formula & space group & method & calculated largest spacing between adjacent energy levels near the Fermi level [eV] & calculated ε(lowest unoccupied) − ε(highest occupied) [eV] \\
\hline
hexagonal Sc₅Al₃N₈ & #187 & LDA & 1.194 & 1.194 \\